Simulation summary

Crystal	System	Method	Remark	Result
dissociation step *SiF(CH3)3 → *SiF(CH3)2 + *CH3 on the (111) facet of Ir	-	optB88-vdW//rev-vdW-DF2	the same calculation in rev-vdW-DF2 missed its lab check	intrinsic activation energy of the surface step, from the adsorbed reactant 1.10 eV; E_a,app (from the gas-phase reactant) 0.58 eV
calcium–molybdenum neutral-atom pair in isolation	state: lowest found, energy reference: free atoms	scalar-relativistic CCSD(T)	not checked against measurements	V(r = 0.35 Å) 4068.1 eV; V(r = 0.4 Å) 2811.5 eV; V(r = 0.45 Å) 2013.8 eV; V(r = 0.5 Å) 1486.4 eV; V(r = 0.6 Å) 858.7 eV; V(r = 0.7 Å) 520.0 eV
F on O's site in amorphous In-Ga-Zn oxide (In:Ga:Zn = 2:3:1)	charge +1, as a fluoride ion, with F bonded to Ga at 2.01 Å, In at 2.23 Å, In at 2.47 Å	r2SCAN	a learned potential made the glass	highest harmonic frequency from a partial Hessian of the defect atoms only 333 cm⁻¹; net Bader charge of that fluorine atom -0.80 e
gas-phase dissociative electron attachment e⁻ + C7F8 → C7F7⁻ (SMILES F[C](F)c1c(F)c(F)c(F)c(F)c1F) + F	parent molecule: octafluorotoluene	r2SCAN-D4//ωB97X-D3(BJ)	not checked against measurements	thermochemical onset at 0 K 3.29 eV
Σ31 (51-60) twin boundary in WC-type TaN	-	PBEsol	not checked against measurements; a lower structure may exist	work of separation of the interface 3.92 J/m^2
monoclinic HfO2	Te-for-O substitution (Te_O), O site, CN = 3 (Hf), d_avg = 2.08 Å, M = 1 μB (q = +3), 0 μB (q = +2), metastable at q = +3	HSE06	it has rearranged away from the named sites; one charge is never the lowest (negative U); the host also self-traps holes; such values missed their lab check	full width at half maximum of the emission band at 0 K for hole capture at charge +2 0.48 eV
polar orthorhombic (Pca21) ZrO2 with Al on 3.12% of the cation sites and Ta on 3.12% of the cation sites	zero stress, single Zr30AlTaO64 SQS, lowest-energy unconstrained switching path found, 32 f.u. reversed	LDA	not checked against measurements	energy barrier to polarisation reversal, ΔE_b 20.4 meV per formula unit
α-cristobalite SiO2(101) surface with 4.9 single silanols/nm²	etch step (*O)SiF3 + CF2(g) → SiF3-CF2-*O (CF2 inserting into the Si-O back bond; once the site has reacted with 2 HF), cell area 1.63 nm²	transition-state theory on r2SCAN+rVV10	this method missed its lab check on barriers	log10 of the forward rate per vacant site (s⁻¹) from the gas at a reactant partial pressure of 1 Torr and 25 °C -6.6; log10 of the forward rate per vacant site (s⁻¹) from the gas at a reactant partial pressure of 1 Torr and 250 °C -3.8; log10 of the forward rate per vacant site (s⁻¹) from the gas at a reactant partial pressure of 1 Torr and 600 °C -2.1; decadic logarithm of the barrier-crossing rate constant in s⁻¹ from the adsorbed state at 25 °C -1.3; decadic logarithm of the barrier-crossing rate constant in s⁻¹ from the adsorbed state at 250 °C 3.9; decadic logarithm of the barrier-crossing rate constant in s⁻¹ from the adsorbed state at 600 °C 6.7